Computed values

r²SCAN gives an O atom (bonded to 1 In and 2 Ga; 2.90 Å from the defect) at an O vacancy holding two H (charge +2; as one H on metal and a hydroxyl; the missing O was bonded to 2 In and 1 Ga; nearest metals Ga at 1.8 Å, In at 2.1 Å, In at 3.0 Å, Ga at 3.7 Å and Ga at 3.7 Å) in non-crystalline InGaZnO4 (remark: such values missed their lab check; a learned potential made the glass) a quadrupole coupling C_Q of ¹⁷O of 4.44 MHz and a field-gradient asymmetry η of 0.19.